We ran DFT-r2SCAN on Ba2Ag3In2 (Cmcm, no. 63) and found that its heat of formation is -0.4 eV/atom.